| formula | symmetry | system | functional | remark | result | expt. |
|---|---|---|---|---|---|---|
| zinc-blende AlP | F-43m | at a pressure of 3 GPa | PBEsol on HSE06 bands+SOC | - | electron mobility averaged over all directions at 300 K 568.0 cm² V⁻¹ s⁻¹; orientation-averaged mobility of holes at 300 K 100.4 cm² V⁻¹ s⁻¹ | AlP (zincblende, F-43m) at ambient pressure: electron mobility = 80 cm²/(V s) (300 K, high purity) |
| Zr2N2S | P-3m1 | -1.5% biaxial strain in the (0001) plane | PBEsol on HSE06 bands+SOC | - | electron mobility averaged over all directions at 300 K 234.3 cm² V⁻¹ s⁻¹; electron mobility at 300 K averaged over directions in the strained plane 281.8 cm² V⁻¹ s⁻¹; electron mobility perpendicular to the strained plane at 300 K 139.2 cm² V⁻¹ s⁻¹; orientation-averaged mobility of holes at 300 K 230.5 cm² V⁻¹ s⁻¹; average hole drift mobility in the plane of strain at 300 K 217.3 cm² V⁻¹ s⁻¹; hole drift mobility perpendicular to the plane of strain (T = 300 K) 256.8 cm² V⁻¹ s⁻¹ | - |
| InScN2 | P3m1 | +2.4% (0001) biaxial strain | PBEsol on HSE06 bands+SOC | - | electron mobility averaged over all directions at 300 K 434.9 cm² V⁻¹ s⁻¹; electron mobility at 300 K averaged over directions in the strained plane 542.5 cm² V⁻¹ s⁻¹; electron mobility perpendicular to the strained plane at 300 K 219.9 cm² V⁻¹ s⁻¹ | - |
| TiSiC2 | P-4m2 | +2% (110) biaxial strain | PBEsol on HSE06 bands+SOC | doubtful | electron mobility averaged over all directions at 300 K 743.0 cm² V⁻¹ s⁻¹; electron mobility at 300 K averaged over directions in the strained plane 865.1 cm² V⁻¹ s⁻¹; electron mobility perpendicular to the strained plane at 300 K 498.6 cm² V⁻¹ s⁻¹; orientation-averaged mobility of holes at 300 K 266.3 cm² V⁻¹ s⁻¹; average hole drift mobility in the plane of strain at 300 K 346.4 cm² V⁻¹ s⁻¹; hole drift mobility perpendicular to the plane of strain (T = 300 K) 106.1 cm² V⁻¹ s⁻¹ | - |